Simulation summary

Compound	Case	Method	Remark	Result
clean Nb(110) surface after uptake of 9.8 F atoms/nm²	reaction HF(g) → F(surface) + 1/2 H2(g), 0.92 nm² surface cell	rev-vdW-DF2//r²SCAN+rVV10	r2SCAN+rVV10 missed its lab check	mean reaction energy (from zero up to this coverage) -2.05 eV
rearranged form of bare C54-TiSi2(001), after adsorbing 7.7 S per nm²	reaction S(g) → S(surface), 1.57 nm² cell	RPBE//r²SCAN+rVV10	not checked against measurements; a rebuilt layer, which a real surface needn't reach	mean reaction energy (from zero up to this coverage) -4.32 eV
Si(100)-(2×1), with one Br on each dimer atom, after replacing 3.4 Br per nm² by F	reaction Br(surface) + HF(g) → F(surface) + HBr(g), 1.18 nm² cell	HSE06//r²SCAN+rVV10	r2SCAN+rVV10 missed its lab check on metals	mean reaction energy (from zero up to this coverage) -0.21 eV; mean reaction energy (from 1.7 per nm² up to this coverage) -0.19 eV
fluorinated m-ZrO2 (001) surface, bridging F density 7.5 nm⁻², following replacement of 3.7 O nm⁻² at 2 F per O	reaction O(surface) + 2 HF(g) → 2 F(surface) + H2O(g), 1.07 nm² surface cell	RPA@PBEsol//r²SCAN+rVV10	not checked against measurements	mean reaction energy (from zero up to this coverage) -1.46 eV
surface obtained from hydroxylated MgO(111) (13.1 bridging OH per nm²) by 9.8 OH-to-Br substitutions per nm²	reaction OH(surface) + 1/2 Br2(g) → Br(surface) + 1/2 O2(g) + 1/2 H2(g), 0.92 nm² surface cell	rev-vdW-DF2//r²SCAN+rVV10	not checked against measurements; a rebuilt layer, which a real surface needn't reach	mean reaction energy (from zero up to this coverage) 2.31 eV
initially bare Mo(211), after adsorbing 4.1 Br per nm²	reaction 1/2 Br2(g) → Br(surface), 0.97 nm² cell	RPBE//r²SCAN+rVV10	r2SCAN+rVV10 missed its lab check; r2SCAN+rVV10's magnetism here may be an artefact	mean reaction energy (from zero up to this coverage) -2.69 eV; mean reaction energy (from 2.1 per nm² up to this coverage) -2.68 eV
18.8 O per nm² adsorbed on Ge(100)-(2×1) with both atoms of every dimer singly capped by H	reaction 1/2 O2(g) → O(surface), 1.28 nm² surface cell	r²SCAN+rVV10	this method missed its lab check on metals; a rebuilt layer, which a real surface needn't reach	mean reaction energy (from zero up to this coverage) -2.70 eV; mean reaction energy (from 12.5 per nm² up to this coverage) -2.62 eV
4H-SiC(000-1), with one H on each top C atom, after replacing 9.2 H per nm² by F	reaction H(surface) + HF(g) → F(surface) + H2(g), 0.98 nm² cell	r²SCAN+rVV10	this method missed its lab check on metals; a rebuilt layer, which a real surface needn't reach; on the hexagonally stacked one of this polytype's two terraces; this coverage is unstable against its neighbours, or a lower structure was missed	mean reaction energy (from zero up to this coverage) 0.30 eV; mean reaction energy (from 6.1 per nm² up to this coverage) -0.17 eV
initially bare GaN(10-10), after replacing 2 N by 3 O at 2.0 places per nm²	reaction 2 N(surface) + 3 H2O(g) → 3 O(surface) + 2 NH3(g), 0.99 nm² surface cell	rev-vdW-DF2//r²SCAN+rVV10	not checked against measurements	mean reaction energy (from zero up to this coverage) -3.01 eV; mean reaction energy (from 1.0 per nm² up to this coverage) -3.10 eV
initially bare Rh(100), after adsorbing 7.0 N per nm²	reaction 1/2 N2(g) → N(surface), 1.15 nm² cell	rev-vdW-DF2//r²SCAN+rVV10	r2SCAN+rVV10 missed its lab check; r2SCAN+rVV10's magnetism here may be an artefact	mean reaction energy (from zero up to this coverage) -0.54 eV; mean reaction energy (from 3.5 per nm² up to this coverage) -0.50 eV
initially bare rutile SnO2(110), after adsorbing 6.2 H per nm²	reaction 1/2 H2(g) → H(surface), 1.29 nm² cell	rev-vdW-DF2//r²SCAN+rVV10	not checked against measurements; a rebuilt layer, which a real surface needn't reach; electrons probably enter the slab's conduction band, so it's sensitive to the cell and method; sensitive to the slab's thickness	mean reaction energy (from zero up to this coverage) -0.81 eV; mean reaction energy (from 4.7 per nm² up to this coverage) -0.54 eV
initially bare AlN(10-10), after adsorbing 13.0 Cl per nm²	reaction Cl(g) → Cl(surface), 0.93 nm² cell	RPBE//r²SCAN+rVV10	not checked against measurements; a rebuilt layer, which a real surface needn't reach	mean reaction energy (from zero up to this coverage) -2.26 eV